Calculated properties

crystal; space group; case; theory; remark; result
monoclinic As4Nb2PSb3Ta2; Cm; -; PET-OMat-S (machine-learned potential); -; "VRH shear modulus G 70.04 GPa; polycrystalline Young's modulus (Hill) 174.2 GPa; maximum zone-centre vibrational frequency of the computational cell 314.9 1/cm; ΔH_mix relative to TaNbAs2P2 (Cm) and TaNbAs2Sb2 (Cm) 25.43 meV/atom"
cubic C3Si5; P-43m; -; PET-OMat-S (machine-learned potential); -; mean atomic volume 12.7 Å³/atom
ZrSnS4; C2/m; sheet, 2 layers; LAK; -; computed direct gap Eg,dir 1.473 eV
gamma-aluminium hydride(100) slab; -; 8.1 Å film; PBEsol; -; E_surf 0.73 J m-2
rhombohedral C2CrTi(11-20) slab; R-3m; 5.9 Å film; PBEsol; doubtful; work function φ 4.34 eV
PdPb2; I4/mcm; -; PBE; -; density of states N(E) averaged over approximately EF ± 0.2 eV 0.519 states/eV per atom
tetragonal CaLiMg2; P4/mmm; -; PBEsol; -; lowest zone-centre optic mode frequency (negative when imaginary) 153.4 1/cm
covellite cupric sulfide; P63/mmc; V_S⁰ defect (4-fold site), 36-atom cell; PBEsol; -; "mean outward displacement of first-shell atoms from the defect site -0.509 Å; largest displacement magnitude among host-lattice atoms 1.024 Å"
orthorhombic MoReS2Te2(110) slab; Imm2; 15.3 Å film; rev-vdW-DF2; -; work function φ 4.75 eV
orthorhombic CdS2Se2Zn3; Cmm2; -; PBEsol; doubtful; "orientationally averaged electronic relative permittivity εr,∞ 6.909; long-wavelength index of refraction (isotropic average) 2.628"
Ga2AlAs3; P3m1; (11-20) surface, 10.0 Å film; HSE06@PBE; -; electron affinity 4.04 eV
tetragonal CsF2K; P4/mmm; V_K⁰ defect, 32-atom cell; PBEsol; -; "computed largest gap near EF 5.378 eV; computed energy separation between the highest filled and lowest empty states 0.000 eV"